Crystal & Symmetry & System & Method & Result & experiment \\
\hline
CuAlO2 & P63/mmc, No. 194 & temperature: 300 & Boltzmann equation in PET-MAD, on a structure that the potential relaxed and DFT didn't & MLIP-BTE fraction of phonon thermal conductivity arising from intermode tunneling at 300 K 0.58 %; 4ph share of the total scattering rate of heat-carrying phonons at 300 K (phonon BTE with an ML potential) 7.0 %; phonon mean free path at 50% cumulative lattice thermal conductivity at 300 K (BTE, machine-learning potential) 75.0 nm; 300 K lattice thermal conductivity (LTC) along a from the Peierls–Boltzmann equation using a machine-learned potential 53.91 W m-1 K-1; phononic thermal conductivity κph parallel to the crystallographic b axis at 300 K from the BTE with a machine learning potential (MLP) 53.91 W m-1 K-1; lattice thermal conductivity along the c axis at 300 K (BTE, MLIP) 64.45 W m-1 K-1 & CuAlO2 (delafossite, R-3m): thermal conductivity = 3.5 W/(m K) (298 K, bulk material) \\
Ru3IrHgSb9Te3 & R3, No. 146 & temperature: 300, mass of: Hg, mass: 300.0 & Boltzmann equation in r2SCAN, with Hg's mass set to 300 & coherence fraction κC/(κP + κC) at 300 K from r2SCAN BTE calculations with one element's mass modified 2.20 %; four-phonon contribution to the total scattering rate of heat-carrying phonons at 300 K with one element's mass modified (BTE, r2SCAN) 8.2 %; mean free path Λ50 at which the normalized cumulative κ_lat reaches 0.5 (r²SCAN BTE, one element's mass modified, T = 300 K) 60.3 nm; κph,a (300 K, r2SCAN BTE, modified mass for one atomic species) 4.73 W m-1 K-1; r2SCAN lattice thermal conductivity κ_lat in the b direction at 300 K from the Boltzmann transport equation with one element's mass altered 4.73 W m-1 K-1; c-axis lattice thermal conductivity at 300 K from the Boltzmann transport equation in r2SCAN with the atomic mass of one element altered 5.07 W m-1 K-1 & - \\
BaMgNi2O6 & R-3, No. 148 & - & DFT (r2SCAN) & mass per unit volume 4.68 g/cc; E_hull (compound itself excluded from the hull) 21 meV per atom; cohesive energy 4.85 eV per atom & - \\
Rb2Ba3Ta2W2O15 & P-3m1, No. 164 & - & DFT (r2SCAN) & mass per unit volume 7.30 g/cc; E_hull (compound itself excluded from the hull) 12 meV per atom; cohesive energy 6.33 eV per atom & - \\